Simulation summary

With r2SCAN+SOC, we obtain for a V_Zr× center (3-fold site) in Zr₄C₃P (space group #166) (32-atom supercell) a density of states within about 0.4 eV of the Fermi level of 0.244 states/eV per atom.
With DFT-HSE06, we obtain for In₃S₄ (space group #141) a density of states within about 0.4 eV of the Fermi level of 0.296 states/eV per atom.
With GFN1-xTB (tight binding), we obtain for a Liᵢ× center in SnSi₄Ge₅ (space group #160) (30-atom supercell) a density of states within about 0.4 eV of the Fermi level of 0.175 states/eV per atom.
Calculations on SnInSb (space group #156) with DFT-r2SCAN (remark: doubtful) yield a density of states within about 0.4 eV of the Fermi level of 0.455 states/eV per atom.
Calculations on a Sbᵢ× center in Sc₅Sb₄Se (space group #71) (30-atom supercell) with r2SCAN+SOC yield a density of states within about 0.4 eV of the Fermi level of 0.275 states/eV per atom.
Calculations on In₈AuPd₆ (space group #148) with r2SCAN+SOC yield a density of states within about 0.4 eV of the Fermi level of 0.349 states/eV per atom.
With WC, we obtain for Ga₆AuLa (space group #123) a density of states within about 0.4 eV of the Fermi level of 0.279 states/eV per atom.
With PBEsol+SOC, we obtain for V₂UO₆ (space group #162) (remark: doubtful) a density of states within about 0.4 eV of the Fermi level of 0.714 states/eV per atom.